Calculated properties

Crystal; Space group; Functional; Shear modulus [GPa]; Elastic modulus (E) [GPa]; Poisson's ratio σ; Mass density [g/cm3]; Hydrostatic bulk modulus [GPa]; Universal anisotropic index
V3Mo2Cr2; No. 12; r²SCAN; 85.6; 220; 0.29; 7.83; 171; 0.71
La5Ru; C2/m; r²SCAN; 14.5; 36.3; 0.25; 6.64; 22.3; 2.0
Na4U3NpN8; No. 166; r²SCAN; 50.0; 128; 0.28; 7.98; 80.3; 3.4
Sc4InAlN2; No. 187; r²SCAN; 79.3; 192; 0.21; 4.36; 111; 0.02